DFT results

chalcopyrite zinc tin phosphide
functional: DD-r2SCANH with spin-orbit coupling
theoretical VBM–CBM gap: 1.76 eV
measured: band gap = 1.45 eV (298 K)

ScBiS3 (space group Pnma, #62), start: r²SCAN
functional: GW (G₀W₀@r2SCAN)
theoretical VBM–CBM gap: 2.38 eV

ZrZnN2 (space group Pna21, #33)
functional: hybrid DFT (HSE06)
theoretical VBM–CBM gap: 3.71 eV

SnGaSrH (space group P3m1, #156)
functional: hybrid DFT (HSE06)
theoretical VBM–CBM gap: 0.90 eV

trivanadium pentoxide (space group P2/c, #13)
functional: r2SCANh
theoretical VBM–CBM gap: 1.24 eV
measured: optical gap = 0.62 eV (298 K)

Pt2KS3 (space group R-3m, #166)
functional: hybrid DFT (HSE06)
theoretical VBM–CBM gap: 2.08 eV

GaIn15Te8S16 (space group Cm, #8)
functional: HSEsol
theoretical VBM–CBM gap: 2.50 eV

Rh31Sn (space group Pm-3m)
functional: DFT (r2SCAN)
theoretical VBM–CBM gap: 0.00 eV

silicon monosulfide (space group Cmc21, #36)
functional: r2SCAN+D4
theoretical VBM–CBM gap: 0.28 eV

AgPN2 (space group I-42d)
functional: hybrid DFT (HSE06)
theoretical VBM–CBM gap: 3.40 eV

Cd8Si8Sb15O (space group C2, #5)
functional: HSEsol
theoretical VBM–CBM gap: 0.00 eV

Ga3Ni2 (space group P-3m1, #164)
functional: DFT (r2SCAN)
theoretical VBM–CBM gap: 0.00 eV

Cu2GeTeS2 (space group Imm2)
functional: DD-r2SCANH with spin-orbit coupling
theoretical VBM–CBM gap: 0.79 eV

Mo3Sc2Si4 (space group Pnma, #62)
functional: DFT (r2SCAN)
theoretical VBM–CBM gap: 0.00 eV

Mg2SrN2 (space group P-3m1, #164)
functional: hybrid DFT (HSE06)
theoretical VBM–CBM gap: 2.97 eV

CaSrGe (space group Pnma, #62)
functional: r2SCAN+rVV10
theoretical VBM–CBM gap: 0.71 eV

K2Pt3SnSe6 (space group R-3m)
functional: hybrid DFT (HSE06)
theoretical VBM–CBM gap: 1.57 eV

ZrAgIn2 (space group P4/mmm)
functional: DFT (r2SCAN)
theoretical VBM–CBM gap: 0.00 eV

SrIn2Te2Se2 (space group Cccm)
functional: hybrid DFT (HSE06)
theoretical VBM–CBM gap: 2.15 eV

PbZrO4 (space group I41/a), start: HSE06
functional: G₀W₀@HSE06 with spin-orbit coupling
theoretical VBM–CBM gap: 3.49 eV

lanthanum gallium garnet (space group Ia-3d, #230)
functional: DD-RSH-CAM with spin-orbit coupling
theoretical VBM–CBM gap: 6.15 eV

BiSbTeSe2 (space group R3m, #160)
functional: hybrid DFT (HSE06)
theoretical VBM–CBM gap: 0.57 eV
measured: BiSbTeSe2 (phase not stated): band gap = 0.3 eV (single crystal, approximate, bulk gap of topological insulator)

Ag2C6H3O4SBr·H2O (space group P21/c, #14)
functional: hybrid DFT (HSE06)
theoretical VBM–CBM gap: 3.54 eV

Ca24Ru5WO36 (space group P-1)
functional: hybrid DFT (HSE06)
theoretical VBM–CBM gap: 0.25 eV